Compound	Symmetry	Case	Functional	Remark	Result
TaN	P-6m2	H trapped at a vacancy of Ta, H next to 2 Ta and 4 N	r²SCAN+rVV10 on rescaled r²SCAN geometries	not checked against measurements	binding energy E_b between the vacancy and the H interstitial (zero-point vibrations omitted, positive if binding is favourable) 1.32 eV; energy released when the vacancy captures an interstitial H atom (positive if exothermic, with r²SCAN zero-point correction) 1.36 eV
the aqueous equilibrium [Si(H2SiO4)(OH)3]⁻ + H4SiO4 ⇌ [Si(H2SiO4)(H3SiO4)(OH)2]⁻ + H2O	-	ligand, in any protonation state: silicate	ωB97M-V/SMD//B3LYP-D4 with no outer waters	not checked against measurements, and ωB97M-V/SMD's mean absolute error on binding constants is 8.1 log units	log_10 K (25 °C) 4.4; standard free energy of reaction (ΔG°_r, 25 °C) -24.8 kJ/mol
reduced-density amorphous InGaZnO4 (ρ = 5.24 g cm⁻³)	-	11 non-hydroxyl O atoms (those within 4 Å of the defect) at interstitial H (charge +1; as a hydroxyl; nearest metals Ga at 2.3 Å, Zn at 2.6 Å, Zn at 2.8 Å, Ga at 3.3 Å and In at 3.5 Å)	r²SCAN	not checked against measurements; a learned potential made the glass; without the cell's charged background, about 0.2 eV higher per unit of positive charge	mean initial-state ΔE_B(O 1s) relative to the same atoms with no defect 0.13 eV
chlorine at the Σ5 (001) twist grain boundary in body-centered cubic molybdenum	-	replacing the most tightly squeezed molybdenum atom, one solute atom for every 0.99 nm²	r²SCAN	this method missed its lab check	solute binding energy relative to a substitutional site in bulk Mo, negative if bound -1.26 eV